Simulation summary

zincblende beryllium oxide; r²SCAN; density: 3.04 g/cm³; energy above competing phases: 7 meV/atom; cohesive energy: 6.29 eV/atom; vs measured: BeO (P63mc): cohesive energy 1183.1 kJ/mol (298 K, standard enthalpy of atomisation); BeO (bromellite, P63mc): density 3.02 g/cm³
orthorhombic WLa3N5 in Amm2; r²SCAN; density: 7.89 g/cm³; energy above competing phases: 56 meV/atom; cohesive energy: 6.24 eV/atom
V2OF3 in Amm2; r2SCAN+U; density: 4.15 g/cm³; energy above competing phases: 18 meV/atom
tetragonal V2Ba3O7 in I4/mmm; r2SCAN+U+rVV10; density: 6.24 g/cm³; energy above competing phases: 27 meV/atom